[r2SCAN+rVV10, for its lowest face] Ag₂CdSnTe₄ (I-42m): surface energy = 0.30 J m⁻², ionisation potential (IP) of the facet = 5.20 eV
[DD-r2SCANH with spin-orbit coupling] InAlTe₃ (Cc): DD-r²SCANH Eg(min. direct) − Eg(fundamental) = 0.29 eV
[G0W0 from r2SCAN (with r2SCAN's spin-orbit coupling added)] ZnGa₂O₄ spinel: calculated smallest direct gap from G0W0 with spin-orbit coupling = 5.23 eV, calculated G0W0+SOC direct–fundamental gap difference = 0.25 eV
[HSE06 hybrid DFT] InAlO₂ (Pbca): mean atomic volume = 15.5 A^3/atom
[r2SCAN meta-GGA] InS (I4/mmm), (211) facet: E_vac − E_VBM = 5.23 eV
[HSE06 hybrid DFT] PbCd₂₄Be₇O₃₂ (Cm): calculated band gap Eg = 1.12 eV
[r2SCAN meta-GGA] CeNi₄Zn (P-6m2), (30-31) facet: γ_surf = 1.72 J m⁻²
[RPBE] Co₂ZnGe (Fm-3m), (110) facet (remark: on (110), S nearest to Co, H to Zn): dissociative adsorption barrier of gas-phase H₂S (RPBE) = 0.04 eV
[vdW-DF3-opt2] NdB (Cmcm): energy cost of exfoliation per unit area (ΔE_exf) = 90.17 meV/Å²
[r2SCAN+U] inverse spinel NiFe₂O₄ (Imma): modulus of rigidity (G) = 76 GPa, modulus of elasticity = 202 GPa; vs experimental value: NiFe2O4 (Fd-3m): Young's modulus = 180 GPa; NiFe2O4 (trevorite, Fd-3m): shear modulus = 71.3 GPa (ultrasonic)
[r2SCAN meta-GGA] PbMo2O5(SeO3)2 (P-1), (100) surface: γ_surf = 0.07 J m⁻²
[r2SCAN meta-GGA] Nb3AsSe3 (P63/m): formation energy = -0.96 eV atom⁻¹